Calculated properties

According to r2SCAN, Fe-57 Moessbauer spectrometry of ZrFe₄P₁₂ in Im3̄ has a δ(Fe) relative to α-Fe of -0.05 mm/s, a Fe Mössbauer ΔE_Q of 0.68 mm/s, a V_zz at the Fe nucleus of 4.10 ×10²¹ V/m² and a η of the EFG at Fe of 0.00.
According to r2SCAN, Fe-57 Moessbauer spectrometry of UFeAs in C2/m has a δ(Fe) relative to α-Fe of 0.26 mm/s, a Fe Mössbauer ΔE_Q of 1.83 mm/s, a V_zz at the Fe nucleus of 11.0 ×10²¹ V/m², a η of the EFG at Fe of 0.12 and a spin magnetic moment in the Fe atomic sphere of 0.36 μB.
At the r2SCAN level, Fe-57 Moessbauer spectrometry of HfFe₂P₂ in I4/mmm shows a δ(Fe) relative to α-Fe of 0.19 mm/s, a Fe Mössbauer ΔE_Q of -0.03 mm/s, a V_zz at the Fe nucleus of -0.152 ×10²¹ V/m² and a η of the EFG at Fe of 0.00.
At the r2SCAN level, the 57Fe Mössbauer spectrum of FeGa3 in P42/mnm shows a δ(Fe) relative to α-Fe of 0.24 mm/s, a Fe Mössbauer ΔE_Q of 0.25 mm/s, a V_zz at the Fe nucleus of 1.47 ×10²¹ V/m² and a η of the EFG at Fe of 0.11.
At the r2SCAN level, Fe-57 Moessbauer spectrometry of Cs₂CdFe(CN)₆ in Fm3̄m shows a δ(Fe) relative to α-Fe of -0.19 mm/s and a Fe Mössbauer ΔE_Q of 0.00 mm/s.
At the r2SCAN level, Fe-57 Moessbauer spectrometry of FeNiSb₆ in C2/m shows a δ(Fe) relative to α-Fe of 0.32 mm/s, a Fe Mössbauer ΔE_Q of -0.24 mm/s, a V_zz at the Fe nucleus of -1.43 ×10²¹ V/m² and a η of the EFG at Fe of 0.22.
At the r2SCAN+rVV10 level, Fe-57 Moessbauer spectrometry of KMgFe₂Cl₈ in C2/m shows a δ(Fe) relative to α-Fe of 0.56 mm/s, a Fe Mössbauer ΔE_Q of -1.12 mm/s, a V_zz at the Fe nucleus of -6.71 ×10²¹ V/m², a η of the EFG at Fe of 0.10 and a spin magnetic moment in the Fe atomic sphere of 3.63 μB.
At the r2SCAN level, Fe-57 Moessbauer spectrometry of La₃Fe in P1̄ shows a δ(Fe) relative to α-Fe of -0.15 mm/s, a Fe Mössbauer ΔE_Q of -1.79 mm/s, a V_zz at the Fe nucleus of -10.5 ×10²¹ V/m² and a η of the EFG at Fe of 0.40.
According to r2SCAN+rVV10, Fe-57 Moessbauer spectrometry of C₁₆H₁₂FeN₈ in C2/c has a δ(Fe) relative to α-Fe of 0.35 mm/s, a Fe Mössbauer ΔE_Q of 0.61 mm/s, a V_zz at the Fe nucleus of 3.32 ×10²¹ V/m² and a η of the EFG at Fe of 0.82.